Simulation summary

HSE06 gives W on Hf's site next to a vacancy of O in monoclinic HfO2 in P21/c (charge -1, spin 3/2, on the O site with 3 Hf at a mean 2.08 Å, about C1 symmetry, nucleus: Hf with 7 O at 2.05 to 2.25 Å, 3.31 Å from the atom with the most spin) (remark: hardly checked against measurements for such a metal; the isotropic part lacks core polarization) a Hf-177 isotropic HFCC of 5.15 MHz and a ¹⁷⁷Hf anisotropic hyperfine parameter b (A∥ = a + 2b) of -0.15 MHz.